Computed values

Q: What does r2SCAN+SOC give for Ta5Mn4Ni [P4/mmm] (+3% biaxial strain in the (001) plane, other dimensions held)?
A: The density of states within about 0.2 eV of the Fermi level is 0.609 states/eV per atom.

Task: estimate the r²SCAN result for Ni<sub>3</sub>Fe [P6<sub>3</sub>/mmc].
Answer: density of states within about 0.2 eV of the Fermi level 0.651 states/eV per atom, spin polarisation near the Fermi level -59.08 %, largest spin moment on one atom 3.188 μB and orbital moment of the most magnetic element 0.037 μB
Experiment gives Ni3Fe (phase not stated) an ordered moment of 2.91 μB (for Fe).

Task: estimate the HSE result for NaMg<sub>2</sub>AlSeS<sub>3</sub> [Cm] (+2% biaxial strain in the (010) plane).
Answer: longest distance from Se to its first shell of neighbours 2.826 Å and strain normal to the (010) plane -2.067 %

Q: What does r²SCAN give for Sc<sub>4</sub>C [Cmce]?
A: The density is 3.074 g/cm³, the mean distance to the nearest neighbour is 2.277 Å, the lattice constant a is 6.560 Å, the lattice constant b is 11.55 Å, the lattice constant c is 5.472 Å and the mean distance from the C site to its 6 nearest neighbours is 2.295 Å.

Q: What does GGA-PBEsol give for Bi<sub>2</sub>O<sub>2</sub>Se [I4/mmm] (-1.5% uniaxial strain along [100])?
A: The calculated band gap is 0.40 eV.

Task: estimate the r²SCAN result for Sc<sub>5</sub>Al<sub>3</sub> [I4/mcm].
Answer: calculated band gap 0.00 eV

Task: estimate the r2SCAN+rVV10 result for ZrMnCoSn [F-43m].
Answer: volume 15.0 Å³ per atom

Task: estimate the HSE result for KHBr<sub>2</sub> [R-3m].
Answer: energy of formation -1.12 eV per atom